Computed values

According to r2SCAN meta-GGA, AlB2N2P (P3m1, no. 156) (biaxially strained by -1.5% in the (0001) plane) (remark: doubtful: the k-mesh, or the interpolation on it, may be too coarse) has a shortest distance from N to its first shell of neighbours of 1.526 Å and a longest distance from N to its first shell of neighbours of 1.569 Å.